Simulation summary

Al(Me-amd)Cl2/RuAl(100) (Al-terminated), Me-amd: N,N'-dimethylacetamidinate
functional: detailed balance with unit sticking on r2SCAN+rVV10//rev-vdW-DF2
remark: the same calculation in rev-vdW-DF2 missed its lab check on binding energies
log10 of the desorption rate constant in s⁻¹ (300 °C): -1.0
log10 of the desorption rate constant in s⁻¹ (400 °C): 2.1